{"compound": "Ru", "space_group": "P63/mmc", "system": "atomic N adsorbate on the (0001)-oriented surface, unreconstructed, with the A step (close-packed, with a square microfacet), on the vicinal (01-19) surface with terraces 10.5 Å wide on average, between A and B steps in turn, one N per 8.1 Å of step, with N at the step, in an hcp hollow, bonded to 1 Ru of the terrace and 2 Ru of the step's foot", "method": "PBEsol", "remark": "not checked against measurements; on a coarse k-mesh; may be a saddle", "energy above its best site at the step [eV]": 0.27}
{"compound": "Pt", "space_group": "Fm-3m", "system": "atomic H adsorbate on the (111)-oriented surface, unreconstructed, with the A step (close-packed, with a square microfacet), on the vicinal (557) surface with terraces 13.6 Å wide, one H per 8.3 Å of step, with H at the step, in an hcp hollow, bonded to 1 Pt of the step's foot and 2 Pt of the terrace", "method": "PBEsol", "remark": "not checked against measurements; on a coarse k-mesh; may be a saddle", "energy above its best site at the step [eV]": 0.26}
{"compound": "Ni", "space_group": "Fm-3m", "system": "atomic O adsorbate on the (111)-oriented surface, unreconstructed vicinal (557), A-type steps, 12.0 Å terraces, one O per 7.3 Å of step, O in an fcc site at the step, bound to 1 terrace and 2 step-foot Ni atoms", "method": "PBEsol", "remark": "not checked against measurements; on a coarse k-mesh; may be a saddle", "energy above its best site at the step [eV]": 0.53}
{"compound": "Cu", "space_group": "Fm-3m", "system": "adsorbed atomic H on the (111) surface, unreconstructed, with the B step (close-packed, with a triangular microfacet), on the vicinal (332) surface with terraces 11.7 Å wide, one H per 7.6 Å of step, with H at the step, bonded to 2 Cu of the step's foot, 1 Cu of the terrace and 1 Cu of the step's edge", "method": "PBEsol", "remark": "not checked against measurements; on a coarse k-mesh; may be a saddle", "energy above its best site at the step [eV]": 0.19}